With MACE-MPA-0+D3(BJ) (machine-learned potential), we obtain for ordered Hf₀.₅Zr₀.₅O₂ (P-4m2) a GH of 47.61 GPa, a VRH Young's modulus of 131.7 GPa, a C11 of 349.4 GPa, a C12 of 240.3 GPa, a C13 of 64.69 GPa and a C33 of 303.7 GPa. Calculations on InAlO₃ (Pm-3m) with SevenNet-0 (machine-learned potential) yield a GH of 68.76 GPa, a VRH Young's modulus of 183.9 GPa, a C11 of 268.4 GPa, a C12 of 148.1 GPa, a C44 of 75.21 GPa and a Poisson's ratio νH in the Hill approximation of 0.337. Calculations on ordered In₀.₅Al₀.₅As₀.₅Sb₀.₅ (Pmm2) (same cell size and shape as InGaAsSb) with PET-OMAD-S (machine-learned potential) yield a GH of 24.94 GPa and a VRH Young's modulus of 64.60 GPa. With PET-OMAD-S+D3(BJ) (machine-learned potential), we obtain for monoclinic indium monoselenide (C2/m) a GH of 19.61 GPa, a VRH Young's modulus of 51.84 GPa and a ΔE relative to P-6m2 of -32.23 meV atom⁻¹.